Computed values

amorphous InGaZnO4 of low density (4.75 g/cm³), O atom (bonded to 1 In, 1 Ga and 1 Zn; 2.76 Å from the defect) at an O vacancy holding two H (charge 0; as two H on metals; the missing O was bonded to 2 In, 1 Ga and 1 Zn; nearest metals In at 2.0 Å, Ga at 2.3 Å, In at 2.5 Å, Zn at 2.5 Å and Zn at 3.4 Å); LAK on r²SCAN geometries (remark: such values missed their lab check; a learned potential made the glass); ¹⁷O C_Q: 4.68 MHz